First-principles data

LAK on r²SCAN geometries gives a Zn atom (with a share of the trapped electrons; neighbours O at 1.89 and 1.95 Å; nearest metal Ga at 2.34 Å; 2.74 Å from the defect) at interstitial H (charge -1; as a hydroxyl; nearest metals Ga at 2.4 Å, Zn at 2.5 Å, Ga at 2.5 Å, Zn at 2.7 Å and Zn at 2.8 Å) in amorphous InGaZnO4 (cooled at 3 K/ps) (remark: such values missed their lab check; a learned potential made the glass; it may ionize in a larger cell; metals trap two of the electrons, and in HSE06 such forms are almost never as stable as charge +1; includes a lasting rearrangement of the glass) a quadrupole coupling C_Q of ⁶⁷Zn of 48.2 MHz and a field-gradient asymmetry η of 0.75.